Computed values

Q: What does PBEsol ΔSCF on r²SCAN+rVV10 geometries give for a surface Hf atom (bonded to 4 F and O, and to O and C of the adsorbate; 0.2 Å below the adsorbate-free surface's top heavy atom) beside intact adsorbed AlMe2(OiPr) on monoclinic HfO<sub>2</sub> (-111) surface after fluorination (18.3 × 10¹⁴ F atoms/cm²) (coverage 0.76 per nm²) (remark: its lab check passed, but had no case like this; the surface is metastable, as it has a lower form; its calibration, in a metal, may not carry over; a bond of the surface opens; less sure, as electrons probably drifted into a level that the hole pulls down; less sure for a transition metal in a compound)?
A: The core-level Hf 4f7/2 binding energy (from the vacuum level of the adsorbate-free surface, calibrated to one measured line) is 24.44 eV.